Crystal & Case & Functional & Remark & Highest harmonic wavenumber of the defect's atoms, with the host held [cm-1] & Bader charge of that Cl [e] \\
\hline
substitutional Cl at the O site in amorphous InGaZnO4 & charge -1, as a chloride ion, with two electrons trapped near it, with Cl bonded to Zn at 2.30 Å, In at 2.52 Å, In at 2.54 Å, In at 2.82 Å & r²SCAN & a learned potential made the glass; in a larger cell the conduction band may take its electrons & 308 & -0.67 \\